DFT results

[r2SCAN+U] Ti2AsF (Cmmm): volume = 16.6 Å³ per atom
[r2SCAN meta-GGA] Fe4AlGeSi4 (P4/mmm): density = 6.07 g/cm³, energy above competing phases = 85 meV/atom, cohesive energy = 4.66 eV/atom, states at Fermi level = 0.22 per eV per atom
[r2SCAN meta-GGA] trigonal titanium niobium antimonide (Ti₃Nb₂Sb) (P3̄m1): volume = 17.8 Å³ per atom
[r2SCAN+U] tetragonal manganese vanadium oxide (MnVO₄) (I4₁md): net moment = 0.67 μB per atom
[r2SCAN meta-GGA] rhombohedral Ge₂TaO₆ (R3̄): theoretical band gap = 3.80 eV
[r2SCAN meta-GGA] tetragonal barium gadolinium oxide (BaGdO) (P4/nmm): density = 4.93 g/cm³, cohesive energy = 4.97 eV/atom, states at Fermi level = 0.51 per eV per atom
[HSE06 hybrid DFT] KMnMoO4F (C2/c): energy of formation = -2.27 eV per atom
[r2SCAN+rVV10] perovskite samarium tantalum oxynitride, (121) face: surface energy = 1.67 J/m²
[r2SCAN meta-GGA] triclinic strontium indium tungsten telluride (SrIn₂WTe₆) (P1̄): density = 5.78 g/cm³, energy above competing phases = 144 meV/atom, cohesive energy = 3.35 eV/atom, states at Fermi level = 0.10 per eV per atom
[r2SCAN meta-GGA] In2B (C2): density = 6.14 g/cm³, cohesive energy = 3.62 eV/atom, states at Fermi level = 0.28 per eV per atom
[r2SCAN meta-GGA] triclinic K₄Pt₅I₆Cl₁₂ (P1̄): bulk modulus = 9 GPa
[r2SCAN meta-GGA] monoclinic yttrium palladium ruthenium oxide (YPdRuO₅) (P2₁/c): net moment = 0.00 μB per atom
[r2SCAN meta-GGA] hexagonal La₂Be₂GeSi (P6₃mc): density = 5.31 g/cm³, energy above competing phases = 5 meV/atom, cohesive energy = 4.66 eV/atom, states at Fermi level = 0.39 per eV per atom
[r2SCAN+rVV10] Hg4SiO4 (P-421c): density = 9.04 g/cm³, cohesive energy = 3.30 eV/atom
[r2SCAN meta-GGA] tetragonal W₄CrFePtCu (I4/mmm): volume = 14.3 Å³ per atom
[AFQMC on cohesion (against r2SCAN+rVV10)] In2TeS4 (I4/m): correction by AFQMC to the cohesive energy = -0.08 eV per atom